Calculated properties

According to r2SCAN, InBSb2 in #160 (under 2 GPa) (remark: doubtful) has a N(E) within ~0.2 eV of EF of 0.384 states/eV per atom.
According to PBE, ordered W0.5Mo0.5GeSi in #38 ((001) biaxial strain, ε = -0.5%) has a N(E) within ~0.2 eV of EF of 0.157 states/eV per atom, a strain energy of 1.050 meV per atom and a mean in-plane normal stress in the tension-positive convention of -2.199 GPa.
According to PBEsol, BaAg2Ga in R-3m (+1.5% biaxial strain in the (0001) plane, other dimensions held) has a N(E) within ~0.2 eV of EF of 0.572 states/eV per atom, a strain energy of 4.537 meV per atom and a mean in-plane normal stress in the tension-positive convention of 1.861 GPa.
At the PBEsol level, IrNiGe2 in #31 ((001) biaxial strain, ε = +2%) shows a N(E) within ~0.2 eV of EF of 0.222 states/eV per atom, a strain energy of 9.366 meV per atom and a mean in-plane normal stress in the tension-positive convention of 5.107 GPa.